MgHgZn3S5 (R3m, #160) | GGA-PBEsol | lowest optical phonon at the zone centre (negative if imaginary) 28.98 cm⁻¹
Cd2Zn2Se3Te (Cm, #8), (010) face, 4.2 Å thick | GGA-PBEsol | mean distance to the nearest neighbour 2.448 Å | distance between the film's outermost nuclei 3.629 Å | shortest distance between two atoms 2.366 Å
MnNiSeTe (P3m1, #156), P replacing Te (P_Te), x_P = 16.7% | GGA-PBE | lattice constant a 3.831 Å | lattice constant c 5.717 Å | mean distance from the doped site to its 6 nearest neighbours 2.318 Å | change in volume per atom -3.594 %
V6GaSi (Pm-3), As substituting for Si, 1 in 4 | GGA-PBE | lattice constant a 4.749 Å | mean distance from the doped site to its 12 nearest neighbours 2.669 Å | change in volume per atom 0.325 %